{"formula": "Hf(NMe2)4 adsorbed on β-Si3N4(0001) with 6.0 Cl and 6.0 NH per nm²", "case": "non-dissociative adsorption, θ = 0.67 nm⁻²", "xc": "r2SCAN+rVV10", "shortest adsorbate-surface Hf(ads)···Cl(surf) contact (non-bonded) [Å]": 4.23, "largest change in Hf-N bond length on adsorption [Å]": 0.020}